Computed values

•In≡P2O dangling bond with an added Cl, near the HfO2/InP(001) interface with In termination, interface 2: InP(001)/HfO2, lower InP face, cation termination, 1.0 Å into InP / r2SCAN (remark: one site in one model; a lower structure may be missing; the passivant also bonds to other atoms; the same calculation in HSE06 missed its lab check) / defect transition level (+2/0) above E_V of InP 0.15 eV